Crystal; Case; Functional; Remark; Result
substitutional Co on the Cu site at the coincidence-site interface of Al-terminated θ-CuAl2(001) and N-terminated WC-structured TaN(0001); interfacial solute density of one atom per 1.08 nm², 3:15 surface cells in coincidence at 15°, TaN side strained by 0.1% and -3.7%; PBEsol; "not checked against measurements; an idealized interface, with no sites tried inside the TaN"; minimum segregation energy over all sites, relative to a substitutional site in bulk CuAl2 (negative if bound) 0.21 eV
silver substituted for copper at the (112)[1-10] symmetrical tilt grain boundary in theta-CuAl2; areal solute density 1/0.83 nm⁻²; RPBE; not checked against measurements; minimum segregation energy over all sites, relative to a substitutional site in bulk CuAl2 (negative if bound) -0.37 eV
W substituting for Al at the coincidence interface of Al-terminated θ-CuAl2(001) with Ti(0001); solute coverage 1 atom per 1.08 nm², 3:15 coincidence cell, 15° rotation, Ti strained 0.1% and -3.6%; PBEsol; "not checked against measurements; an idealized interface, with no sites tried inside the Ti; the partner has distorted; the interface was relaxed in a higher electronic state"; minimum segregation energy over all sites, relative to a substitutional site in bulk CuAl2 (negative if bound) -0.87 eV
Ti substituting for Cu at the coincidence interface of Al-terminated θ-CuAl2(001) with O-terminated α-quartz SiO2(0001); interfacial solute density of one atom per 1.08 nm², 3:5 surface cells in coincidence at 15°, SiO2 side strained by 3.5% and -0.4%; PBEsol; "not checked against measurements; an idealized interface, with no sites tried inside the SiO2; the partner has distorted"; minimum segregation energy over all sites, relative to a substitutional site in bulk CuAl2 (negative if bound) -0.83 eV
Ag substituting for Al at the coincidence interface of Al-terminated θ-CuAl2(001) with two sheets of graphene; most compressed Al site, substitutional, solute density 1 per 1.08 nm², matching ratio 3:20 surface cells, θ = 15°, graphene strain of 3.5% and -0.4%; r²SCAN+rVV10; "not checked against measurements; an idealized interface, with no sites tried inside the graphene"; energy of the segregated solute minus that of the solute on a substitutional site in bulk CuAl2 0.02 eV